Computed values

Within ωB97M-V/C-PCM//B3LYP-D4, the aqueous cleavage of the Ge-O bond of GeH(GeH3)2-OH (a cluster model of germanium) by F⁻ (3 further explicit waters, etchant at 1 mol/L, associative path) (remark: this method missed its lab check) is found to have a Gibbs energy of the reactant complex relative to the separated reactants (25 °C) of 27.9 kJ/mol, a Gibbs energy of the first intermediate relative to the separated reactants (adduct, 25 °C) of 34.6 kJ/mol, a Gibbs energy of the second intermediate relative to the separated reactants (adduct, 25 °C) of 70.8 kJ/mol and a Gibbs energy of the product complex relative to the separated reactants (25 °C) of 34.6 kJ/mol. Si–Si bond scission by aqueous HF2⁻ in SiH2(OH)-Si(SiH3)(GeH3)2 (SiGe cluster model) (3 further explicit waters, etchant at 1 mol/L, associative path) was studied in ωB97M-V/SMD//B3LYP-D4 (remark: this method missed its lab check), where its Gibbs energy of the reactant complex relative to the separated reactants (25 °C) equals 19.5 kJ/mol, its Gibbs energy of the first transition state relative to the separated reactants (Si-F forms and 2 H transfers, 25 °C) equals 48.2 kJ/mol, its Gibbs energy of the first intermediate relative to the separated reactants (adduct, 25 °C) equals 26.5 kJ/mol, its Gibbs energy of the second transition state relative to the separated reactants (Si-Si breaks, 25 °C) equals 37.5 kJ/mol, its Gibbs energy of the second intermediate relative to the separated reactants (with the bond broken and a new group on the center, 25 °C) equals 17.9 kJ/mol and its Gibbs energy of the third transition state relative to the separated reactants (H transfer, 25 °C) equals 36.1 kJ/mol. Within ωB97M-V/SMD//B3LYP-D4, the aqueous cleavage of the Si-Ge bond of SiHF2-GeH3 (a cluster model of SiGe) by HF (3 further explicit waters, etchant at 1 mol/L, associative path) (remark: this method missed its lab check) is found to have a Gibbs energy of the reactant complex relative to the separated reactants (25 °C) of 28.6 kJ/mol, a Gibbs energy of the first intermediate relative to the separated reactants (adduct, 25 °C) of 16.0 kJ/mol, a Gibbs energy of the second transition state relative to the separated reactants (Si-Ge breaks, 25 °C) of 64.1 kJ/mol, a Gibbs energy of the second intermediate relative to the separated reactants (with the bond broken and a new group on the center, 25 °C) of 45.2 kJ/mol, a Gibbs energy of the third transition state relative to the separated reactants (2 H transfers, 25 °C) of 53.4 kJ/mol and a Gibbs energy of the product complex relative to the separated reactants (25 °C) of -83.6 kJ/mol. Within r2SCAN-D4/SMD//B3LYP-D4, the aqueous cleavage of the Si-O bond of Si(OH)3-OH by HF with acetic acid (3 further explicit waters, etchant at 1 mol/L, its parts already together, associative path) (remark: this method missed its lab check) is found to have a Gibbs energy of the reactant complex relative to the separated reactants (25 °C) of 10.4 kJ/mol, a Gibbs energy of the first transition state relative to the separated reactants (Si-F forms, 25 °C) of 39.1 kJ/mol, a Gibbs energy of the first intermediate relative to the separated reactants (adduct, 25 °C) of 22.5 kJ/mol, a Gibbs energy of the second intermediate relative to the separated reactants (adduct, 25 °C) of 11.8 kJ/mol, a Gibbs energy of the third intermediate relative to the separated reactants (adduct, 25 °C) of 11.6 kJ/mol and a Gibbs energy of the third transition state relative to the separated reactants (Si-O breaks, 25 °C) of 20.9 kJ/mol. Within ωB97M-V/C-PCM//B3LYP-D4, the Si-C bond-breaking step in wet etching of low-k SiCOH (modeled by the SiF3-CH3 cluster) by aqueous OH⁻ (3 further explicit waters, etchant at 1 mol/L, associative path) (remark: this method missed its lab check) is found to have a Gibbs energy of the reactant complex relative to the separated reactants (25 °C) of 40.0 kJ/mol, a Gibbs energy of the first transition state relative to the separated reactants (Si-O forms and H transfer, 25 °C) of 39.9 kJ/mol, a Gibbs energy of the intermediate relative to the separated reactants (adduct, 25 °C) of -49.4 kJ/mol, a Gibbs energy of the second transition state relative to the separated reactants (Si-O forms, Si-C breaks and H transfer, 25 °C) of 86.2 kJ/mol and a Gibbs energy of the product complex relative to the separated reactants (25 °C) of -156.5 kJ/mol. aqueous Si–N bond hydrolysis in the silicon nitride model cluster Si(NH2)2(OH)-NHSiH3 with assistance from H2PO4⁻ (3 further explicit waters, etchant at 1 mol/L, associative path) was studied in r2SCAN-D4/SMD//B3LYP-D4 (remark: this method missed its lab check), where its Gibbs energy of the reactant complex relative to the separated reactants (25 °C) equals -4.7 kJ/mol, its Gibbs energy of the first transition state relative to the separated reactants (Si-O forms, 25 °C) equals 19.3 kJ/mol, its Gibbs energy of the first intermediate relative to the separated reactants (adduct, 25 °C) equals -36.0 kJ/mol, its Gibbs energy of the second transition state relative to the separated reactants (2 H transfers, 25 °C) equals -11.9 kJ/mol, its Gibbs energy of the second intermediate relative to the separated reactants (adduct, 25 °C) equals -43.6 kJ/mol and its Gibbs energy of the third transition state relative to the separated reactants (Si-O forms, 25 °C) equals -0.1 kJ/mol. the aqueous reaction between the OH⁻ anion and Si(OH)F2-F that breaks the Si–F bond (3 further explicit waters, etchant at 1 mol/L, associative path) was studied in PBE0-D3(BJ)/SMD//B3LYP-D4 (remark: this method missed its lab check), where its Gibbs energy of the reactant complex relative to the separated reactants (25 °C) equals -47.4 kJ/mol, its Gibbs energy of the first transition state relative to the separated reactants (Si-O forms and 2 H transfers, 25 °C) equals -0.6 kJ/mol, its Gibbs energy of the intermediate relative to the separated reactants (adduct, 25 °C) equals -68.8 kJ/mol, its Gibbs energy of the second transition state relative to the separated reactants (Si-F breaks, 25 °C) equals -34.8 kJ/mol and its Gibbs energy of the product complex relative to the separated reactants (25 °C) equals -64.0 kJ/mol. Within ωB97M-V/SMD//B3LYP-D4, the aqueous oxidation of the Si-Ge bond of SiH2(GeH3)-GeH3 (a cluster model of SiGe) by peracetic acid with HF (3 further explicit waters, etchant at 1 mol/L, its parts already together, one-step oxidation) (remark: this method missed its lab check) is found to have a Gibbs energy of the reactant complex relative to the separated reactants (25 °C) of 21.1 kJ/mol, a Gibbs energy of the transition state relative to the separated reactants (Si-O forms, Ge-O forms, Si-Ge breaks, O-O breaks and 2 H transfers, 25 °C) of 118.7 kJ/mol and a Gibbs energy of the product complex relative to the separated reactants (25 °C) of -406.9 kJ/mol. the aqueous cleavage of the Ge-Ge bond of GeH(SiH3)2-GeH3 (a cluster model of SiGe) by HF2⁻ (3 further explicit waters, etchant at 1 mol/L, direct path with no adduct) was studied in r2SCAN-D4/SMD//B3LYP-D4 (remark: this method missed its lab check), where its Gibbs energy of the reactant complex relative to the separated reactants (25 °C) equals 27.9 kJ/mol, its Gibbs energy of the first transition state relative to the separated reactants (Ge-F forms and Ge-Ge breaks, 25 °C) equals 169.2 kJ/mol, its Gibbs energy of the intermediate relative to the separated reactants (with the bond broken and a new group on the center, 25 °C) equals 148.5 kJ/mol and its Gibbs energy of the product complex relative to the separated reactants (25 °C) equals 50.5 kJ/mol. Within ωB97M-V/SMD//B3LYP-D4, aqueous-phase Si–O bond cleavage by H2O in a Si(OSiH3)(CH3)2-OSiH3 cluster model of low-k organosilicate glass (3 further explicit waters, in pure water, associative path) (remark: this method missed its lab check) is found to have a Gibbs energy of the reactant complex relative to the separated reactants (25 °C) of 24.7 kJ/mol, a Gibbs energy of the first transition state relative to the separated reactants (Si-O forms, 25 °C) of 125.3 kJ/mol, a Gibbs energy of the first intermediate relative to the separated reactants (adduct, 25 °C) of 115.7 kJ/mol, a Gibbs energy of the second intermediate relative to the separated reactants (adduct, 25 °C) of 129.4 kJ/mol and a Gibbs energy of the product complex relative to the separated reactants (25 °C) of 34.5 kJ/mol. the wet-etch step in which aqueous F⁻ breaks the Ge-Si bond of the SiGe cluster model GeH(GeH3)(SiH3)-SiH3 (3 further explicit waters, etchant at 1 mol/L, direct path with no adduct) was studied in LC-ωPBE-D3(BJ)/SMD//B3LYP-D4 (remark: this method missed its lab check), where its Gibbs energy of the reactant complex relative to the separated reactants (25 °C) equals 34.9 kJ/mol, its Gibbs energy of the first intermediate relative to the separated reactants (with the bond broken and a new group on the center, 25 °C) equals 187.8 kJ/mol, its Gibbs energy of the second intermediate relative to the separated reactants (with the bond broken and a new group on the center, 25 °C) equals 190.4 kJ/mol, its Gibbs energy of the third transition state relative to the separated reactants (H transfer, 25 °C) equals 191.7 kJ/mol and its Gibbs energy of the product complex relative to the separated reactants (25 °C) equals 71.9 kJ/mol. the aqueous cleavage of the Al-O bond of [Al(OH)3-OSi(OH)3]⁻ (a cluster model of a silicate of Al) by H2O2 (keeping its O-O bond) (3 further explicit waters, etchant at 1 mol/L, a path on which the metal first binds the new group) was studied in ωB97M-V/SMD//B3LYP-D4 (remark: this method missed its lab check; includes the metal's uptake of water; the metal may hold too few waters; forms with a further bridge, which can be much lower, were left out), where its Gibbs energy of the reactant complex relative to the separated reactants (25 °C) equals -0.3 kJ/mol, its Gibbs energy of the first transition state relative to the separated reactants (Al-O forms and 3 H transfers, 25 °C) equals 73.0 kJ/mol, its Gibbs energy of the first intermediate relative to the separated reactants (with the bond whole and a new group other than water on the metal, 25 °C) equals 8.9 kJ/mol, its Gibbs energy of the second transition state relative to the separated reactants (2 H transfers, 25 °C) equals 72.2 kJ/mol, its Gibbs energy of the second intermediate relative to the separated reactants (with the bond whole and a new group other than water on the metal, 25 °C) equals 54.3 kJ/mol and its Gibbs energy of the product complex relative to the separated reactants (25 °C) equals 28.6 kJ/mol. aqueous-phase hydrolytic Si–F bond scission facilitated by HF in the Si(SiH3)3–F cluster representing a halogen-etched Si surface (3 further explicit waters, etchant at 1 mol/L, associative path) was studied in ωB97M-V/SMD//B3LYP-D4 (remark: this method missed its lab check), where its Gibbs energy of the reactant complex relative to the separated reactants (25 °C) equals 26.3 kJ/mol, its Gibbs energy of the intermediate relative to the separated reactants (adduct, 25 °C) equals 44.1 kJ/mol, its Gibbs energy of the second transition state relative to the separated reactants (Si-F breaks and H transfer, 25 °C) equals 68.3 kJ/mol and its Gibbs energy of the product complex relative to the separated reactants (25 °C) equals 47.5 kJ/mol. Within ωB97M-V/C-PCM//B3LYP-D4, the aqueous cleavage of the Si-As bond of Si(OH)3-AsH2 (a cluster model of arsenic-doped silicon) by HF2⁻ (3 further explicit waters, etchant at 1 mol/L, associative path) (remark: this method missed its lab check) is found to have a Gibbs energy of the reactant complex relative to the separated reactants (25 °C) of 6.6 kJ/mol, a Gibbs energy of the first transition state relative to the separated reactants (Si-F forms, 25 °C) of 62.1 kJ/mol, a Gibbs energy of the first intermediate relative to the separated reactants (adduct, 25 °C) of 27.8 kJ/mol, a Gibbs energy of the second intermediate relative to the separated reactants (with the bond broken and a new group on the center, 25 °C) of 5.9 kJ/mol and a Gibbs energy of the product complex relative to the separated reactants (25 °C) of -84.2 kJ/mol. Within PBE0-D3(BJ)/SMD//B3LYP-D4, the aqueous cleavage of the Zr-O bond of ZrF3-OZr(OH)3 (a cluster model of ZrO2) by HF with H3O⁺ (3 further explicit waters, etchant at 1 mol/L, its parts already together, a path on which the metal first binds the new group) (remark: this method missed its lab check; includes the metal's uptake of water; the metal may hold too few waters; forms with a further bridge, which can be much lower, were left out) is found to have a Gibbs energy of the reactant complex relative to the separated reactants (25 °C) of -108.3 kJ/mol, a Gibbs energy of the first transition state relative to the separated reactants (Zr-F forms, 25 °C) of -62.8 kJ/mol, a Gibbs energy of the first intermediate relative to the separated reactants (with the bond whole and a new group other than water on the metal, 25 °C) of -140.4 kJ/mol, a Gibbs energy of the second transition state relative to the separated reactants (2 H transfers, 25 °C) of -98.2 kJ/mol, a Gibbs energy of the second intermediate relative to the separated reactants (with the bond whole and a new group other than water on the metal, 25 °C) of -107.1 kJ/mol and a Gibbs energy of the third transition state relative to the separated reactants (Zr-O breaks, 25 °C) of -88.6 kJ/mol. Within r2SCAN-D4/SMD//B3LYP-D4, the aqueous cleavage of the Si-Si bond of SiH(OSiH3)2-SiH3 (a cluster model of silicon's native oxide) by HF (3 further explicit waters, etchant at 1 mol/L, associative path) (remark: this method missed its lab check) is found to have a Gibbs energy of the reactant complex relative to the separated reactants (25 °C) of 34.4 kJ/mol, a Gibbs energy of the first transition state relative to the separated reactants (Si-F forms and 2 H transfers, 25 °C) of 42.1 kJ/mol, a Gibbs energy of the first intermediate relative to the separated reactants (adduct, 25 °C) of 43.4 kJ/mol, a Gibbs energy of the second transition state relative to the separated reactants (Si-Si breaks, 25 °C) of 83.9 kJ/mol, a Gibbs energy of the second intermediate relative to the separated reactants (with the bond broken and a new group on the center, 25 °C) of 62.7 kJ/mol and a Gibbs energy of the product complex relative to the separated reactants (25 °C) of -93.5 kJ/mol. Within r2SCAN-D4/SMD//B3LYP-D4, the aqueous cleavage of the Si-Si bond of Si(SiH3)3-SiH3 (a cluster model of silicon) by F⁻ (3 further explicit waters, etchant at 1 mol/L, direct path with no adduct) (remark: this method missed its lab check) is found to have a Gibbs energy of the reactant complex relative to the separated reactants (25 °C) of 36.2 kJ/mol, a Gibbs energy of the first transition state relative to the separated reactants (Si-F forms and Si-Si breaks, 25 °C) of 133.1 kJ/mol, a Gibbs energy of the intermediate relative to the separated reactants (with the bond broken and a new group on the center, 25 °C) of 127.6 kJ/mol, a Gibbs energy of the second transition state relative to the separated reactants (Si-O forms and H transfer, 25 °C) of 124.7 kJ/mol and a Gibbs energy of the product complex relative to the separated reactants (25 °C) of 20.5 kJ/mol. Within r2SCAN-D4/SMD//B3LYP-D4, the aqueous cleavage of the Si-Ge bond of Si(GeH3)(OH)2-GeH3 (a cluster model of SiGe) by HF2⁻ with NH4⁺ (3 further explicit waters, etchant at 1 mol/L, its parts already together, associative path) (remark: this method missed its lab check) is found to have a Gibbs energy of the reactant complex relative to the separated reactants (25 °C) of 7.8 kJ/mol, a Gibbs energy of the first transition state relative to the separated reactants (Si-F forms, 25 °C) of 40.1 kJ/mol, a Gibbs energy of the first intermediate relative to the separated reactants (adduct, 25 °C) of 29.5 kJ/mol, a Gibbs energy of the second transition state relative to the separated reactants (Si-Ge breaks, 25 °C) of 35.1 kJ/mol, a Gibbs energy of the second intermediate relative to the separated reactants (with the bond broken and a new group on the center, 25 °C) of 19.3 kJ/mol and a Gibbs energy of the third transition state relative to the separated reactants (3 H transfers, 25 °C) of 13.5 kJ/mol. Within ωB97M-V/SMD//B3LYP-D4, HF2⁻-mediated Ge–Si bond breaking with NH4⁺ participation in the SiGe model compound Ge(SiH3)(OH)2-SiH3 in water (3 further explicit waters, etchant at 1 mol/L, its parts already together, associative path) (remark: this method missed its lab check) is found to have a Gibbs energy of the reactant complex relative to the separated reactants (25 °C) of 15.0 kJ/mol, a Gibbs energy of the first transition state relative to the separated reactants (Ge-F forms, 25 °C) of 54.2 kJ/mol, a Gibbs energy of the first intermediate relative to the separated reactants (adduct, 25 °C) of 34.5 kJ/mol, a Gibbs energy of the second transition state relative to the separated reactants (Ge-Si breaks, 25 °C) of 135.1 kJ/mol, a Gibbs energy of the second intermediate relative to the separated reactants (with the bond broken and a new group on the center, 25 °C) of 132.1 kJ/mol and a Gibbs energy of the third transition state relative to the separated reactants (H transfer, 25 °C) of 133.6 kJ/mol. Within r2SCAN-D4/SMD//B3LYP-D4, Si-Cl bond breaking in SiH3-Cl (etchant: HF, solvent: water) (3 further explicit waters, etchant at 1 mol/L, associative path) (remark: this method missed its lab check) is found to have a Gibbs energy of the reactant complex relative to the separated reactants (25 °C) of 21.6 kJ/mol, a Gibbs energy of the first transition state relative to the separated reactants (Si-F forms and 2 H transfers, 25 °C) of 22.6 kJ/mol, a Gibbs energy of the intermediate relative to the separated reactants (adduct, 25 °C) of 7.5 kJ/mol and a Gibbs energy of the product complex relative to the separated reactants (25 °C) of -13.6 kJ/mol. Ga–P bond scission in Ga(OH)2(H2O)-PH2, a molecular model of GaP, via acidic hydrolysis with H3O⁺ in water (4 further explicit waters, etchant at 1 mol/L, hydrolysis) was studied in LC-ωPBE-D3(BJ)/SMD//B3LYP-D4 (remark: this method missed its lab check; includes the metal's uptake of water; the metal may hold too few waters), where its Gibbs energy of the reactant complex relative to the separated reactants (25 °C) equals -20.0 kJ/mol, its Gibbs energy of the first transition state relative to the separated reactants (H transfer, 25 °C) equals 34.5 kJ/mol, its Gibbs energy of the intermediate relative to the separated reactants (with the bond whole and no new group other than water on the metal, 25 °C) equals -10.0 kJ/mol and its Gibbs energy of the product complex relative to the separated reactants (25 °C) equals -24.5 kJ/mol. Within ωB97M-V/SMD//B3LYP-D4, acid hydrolysis of the Si–N bond in the silicon nitride cluster model Si(OH)3-N(SiH3)2 by H3O⁺ in aqueous solution (3 further explicit waters, etchant at 1 mol/L, associative path) (remark: this method missed its lab check) is found to have a Gibbs energy of the reactant complex relative to the separated reactants (25 °C) of 30.8 kJ/mol, a Gibbs energy of the first transition state relative to the separated reactants (Si-O forms, 25 °C) of 67.5 kJ/mol, a Gibbs energy of the intermediate relative to the separated reactants (adduct, 25 °C) of 52.4 kJ/mol, a Gibbs energy of the second transition state relative to the separated reactants (Si-N breaks and H transfer, 25 °C) of 57.2 kJ/mol and a Gibbs energy of the product complex relative to the separated reactants (25 °C) of 3.5 kJ/mol. H3O⁺-assisted Si–O bond scission by HF in the gallium silicate cluster Si(OH)3-OGa(OH)2(H2O) in water (3 further explicit waters, etchant at 1 mol/L, its parts already together, associative path) was studied in r2SCAN-D4/SMD//B3LYP-D4 (remark: this method missed its lab check; includes the metal's uptake of water; the metal may hold too few waters; forms with a further bridge, which can be much lower, were left out), where its Gibbs energy of the reactant complex relative to the separated reactants (25 °C) equals -27.9 kJ/mol, its Gibbs energy of the first transition state relative to the separated reactants (Si-F forms and H transfer, 25 °C) equals 23.8 kJ/mol, its Gibbs energy of the first intermediate relative to the separated reactants (adduct, 25 °C) equals 12.9 kJ/mol, its Gibbs energy of the second transition state relative to the separated reactants (2 H transfers, 25 °C) equals 7.8 kJ/mol, its Gibbs energy of the second intermediate relative to the separated reactants (adduct, 25 °C) equals -4.0 kJ/mol and its Gibbs energy of the third transition state relative to the separated reactants (2 H transfers, 25 °C) equals 7.5 kJ/mol. the aqueous hydrolysis of [B(OH)2F-F]⁻ at its B–F bond with the help of HF (3 further explicit waters, etchant at 1 mol/L, dissociative path) was studied in DLPNO-CCSD(T)/CBS//B3LYP-D4 plus ωB97M-V/SMD solvation (remark: this method missed its lab check), where its Gibbs energy of the reactant complex relative to the separated reactants (25 °C) equals 16.5 kJ/mol, its Gibbs energy of the first transition state relative to the separated reactants (B-F breaks and H transfer, 25 °C) equals 70.1 kJ/mol, its Gibbs energy of the intermediate relative to the separated reactants (with the bond broken and nothing in its place, 25 °C) equals 39.7 kJ/mol, its Gibbs energy of the second transition state relative to the separated reactants (B-O forms and H transfer, 25 °C) equals 52.6 kJ/mol and its Gibbs energy of the product complex relative to the separated reactants (25 °C) equals 42.5 kJ/mol. Within ωB97M-V/SMD//B3LYP-D4, the aqueous cleavage of the Si-O bond of Si(OH)2-O in the ring Si(OH)2O(SiH2O) (a cluster model of strained SiO2) by acid hydrolysis with H3O⁺ (3 further explicit waters, etchant at 1 mol/L, associative path) (remark: this method missed its lab check; probably too high, as the hydronium must stay beside the bond) is found to have a Gibbs energy of the reactant complex relative to the separated reactants (25 °C) of 32.0 kJ/mol, a Gibbs energy of the first transition state relative to the separated reactants (Si-O forms, 25 °C) of 47.9 kJ/mol, a Gibbs energy of the first intermediate relative to the separated reactants (adduct, 25 °C) of 39.9 kJ/mol, a Gibbs energy of the second transition state relative to the separated reactants (H transfer, 25 °C) of 41.7 kJ/mol, a Gibbs energy of the second intermediate relative to the separated reactants (adduct, 25 °C) of 39.2 kJ/mol and a Gibbs energy of the third transition state relative to the separated reactants (Si-O breaks and 3 H transfers, 25 °C) of 49.8 kJ/mol. Within DLPNO-CCSD(T)/CBS//B3LYP-D4 plus ωB97M-V/SMD solvation, the Si–H bond-breaking step for Si(OSiH3)(SiH3)2-H + HF in aqueous solution (Si native oxide cluster model) (3 further explicit waters, etchant at 1 mol/L, associative path) (remark: this method missed its lab check) is found to have a Gibbs energy of the reactant complex relative to the separated reactants (25 °C) of 33.8 kJ/mol, a Gibbs energy of the first transition state relative to the separated reactants (Si-F forms and 2 H transfers, 25 °C) of 69.8 kJ/mol, a Gibbs energy of the intermediate relative to the separated reactants (adduct, 25 °C) of 56.9 kJ/mol, a Gibbs energy of the second transition state relative to the separated reactants (Si-H breaks and H transfer, 25 °C) of 84.8 kJ/mol and a Gibbs energy of the product complex relative to the separated reactants (25 °C) of -52.3 kJ/mol. Within PBE0-D3(BJ)/SMD//B3LYP-D4, the attack of H2SO4(aq) that breaks the Si–N bond of Si(OH)3-NH2 (a cluster representing silicon nitride) (3 further explicit waters, etchant at 1 mol/L, its parts already together, associative path) (remark: this method missed its lab check) is found to have a Gibbs energy of the reactant complex relative to the separated reactants (25 °C) of -25.8 kJ/mol, a Gibbs energy of the intermediate relative to the separated reactants (adduct, 25 °C) of -37.0 kJ/mol, a Gibbs energy of the second transition state relative to the separated reactants (Si-N breaks and 2 H transfers, 25 °C) of -7.2 kJ/mol and a Gibbs energy of the product complex relative to the separated reactants (25 °C) of -82.1 kJ/mol. Within ωB97M-V/SMD//B3LYP-D4, the aqueous cleavage of the Si-N bond of Si(NH2)2(OH)-NHSiH3 (a cluster model of silicon nitride) by HCl (3 further explicit waters, etchant at 1 mol/L, its parts already together, associative path) (remark: this method missed its lab check) is found to have a Gibbs energy of the reactant complex relative to the separated reactants (25 °C) of -34.0 kJ/mol, a Gibbs energy of the first transition state relative to the separated reactants (Si-O forms and 3 H transfers, 25 °C) of 27.6 kJ/mol, a Gibbs energy of the first intermediate relative to the separated reactants (adduct, 25 °C) of -84.9 kJ/mol, a Gibbs energy of the second transition state relative to the separated reactants (3 H transfers, 25 °C) of 6.3 kJ/mol, a Gibbs energy of the second intermediate relative to the separated reactants (adduct, 25 °C) of -53.3 kJ/mol and a Gibbs energy of the third transition state relative to the separated reactants (Si-Cl forms, 25 °C) of 18.1 kJ/mol. Within ωB97M-V/C-PCM//B3LYP-D4, the aqueous cleavage of the Ga-O bond of Ga(OH)2(H2O)-OIn(OH)2(H2O) (a cluster model of an oxide of In, Ga, Zn or Sn, such as IGZO or ITO) by HF2⁻ (3 further explicit waters, etchant at 1 mol/L, a path on which the metal first binds the new group) (remark: this method missed its lab check; includes the metal's uptake of water; the metal may hold too few waters; forms with a further bridge, which can be much lower, were left out) is found to have a Gibbs energy of the reactant complex relative to the separated reactants (25 °C) of -63.4 kJ/mol, a Gibbs energy of the first transition state relative to the separated reactants (Ga-F forms, 25 °C) of -54.0 kJ/mol, a Gibbs energy of the first intermediate relative to the separated reactants (with the bond whole and a new group other than water on the metal, 25 °C) of -55.9 kJ/mol, a Gibbs energy of the second transition state relative to the separated reactants (Ga-F forms, 25 °C) of -50.9 kJ/mol, a Gibbs energy of the second intermediate relative to the separated reactants (with the bond whole and a new group other than water on the metal, 25 °C) of -69.2 kJ/mol and a Gibbs energy of the product complex relative to the separated reactants (25 °C) of -60.7 kJ/mol. Within LC-ωPBE-D3(BJ)/SMD//B3LYP-D4, aqueous Si–N bond cleavage by F⁻ at a SiH-NH corner site of the Si4(NH)6 cage model of silicon nitride (other corners H-terminated) (3 further explicit waters, etchant at 1 mol/L, associative path) (remark: this method missed its lab check) is found to have a Gibbs energy of the reactant complex relative to the separated reactants (25 °C) of 30.3 kJ/mol, a Gibbs energy of the first transition state relative to the separated reactants (Si-F forms, 25 °C) of 53.7 kJ/mol, a Gibbs energy of the first intermediate relative to the separated reactants (adduct, 25 °C) of 35.4 kJ/mol, a Gibbs energy of the second transition state relative to the separated reactants (H transfer, 25 °C) of 48.3 kJ/mol, a Gibbs energy of the second intermediate relative to the separated reactants (adduct, 25 °C) of 39.6 kJ/mol and a Gibbs energy of the product complex relative to the separated reactants (25 °C) of -43.7 kJ/mol. Within PBE0-D3(BJ)/SMD//B3LYP-D4, the aqueous oxidation of the Si-Si bond of Si(SiH3)(OH)2-SiH3 (a cluster model of silicon) by H2O2 with H3O⁺ (3 further explicit waters, etchant at 1 mol/L, its parts already together, multistep oxidation) (remark: this method missed its lab check) is found to have a Gibbs energy of the reactant complex relative to the separated reactants (25 °C) of -0.5 kJ/mol, a Gibbs energy of the intermediate relative to the separated reactants (adduct, 25 °C) of 53.6 kJ/mol, a Gibbs energy of the second transition state relative to the separated reactants (Si-O forms, Si-Si breaks, O-O breaks and 3 H transfers, 25 °C) of 78.4 kJ/mol and a Gibbs energy of the product complex relative to the separated reactants (25 °C) of -521.7 kJ/mol. Within PBE0-D3(BJ)/SMD//B3LYP-D4, the aqueous cleavage of the Si-O bond of Si(OSiH3)F2-OSiH3 (a cluster model of SiO2) by NH3 (3 further explicit waters, etchant at 1 mol/L, associative path) (remark: this method missed its lab check) is found to have a Gibbs energy of the reactant complex relative to the separated reactants (25 °C) of 35.6 kJ/mol, a Gibbs energy of the first transition state relative to the separated reactants (Si-N forms, 25 °C) of 52.1 kJ/mol, a Gibbs energy of the first intermediate relative to the separated reactants (adduct, 25 °C) of 18.5 kJ/mol, a Gibbs energy of the second transition state relative to the separated reactants (Si-O forms, 25 °C) of 44.1 kJ/mol, a Gibbs energy of the second intermediate relative to the separated reactants (adduct, 25 °C) of 27.7 kJ/mol and a Gibbs energy of the third transition state relative to the separated reactants (3 H transfers, 25 °C) of 48.9 kJ/mol.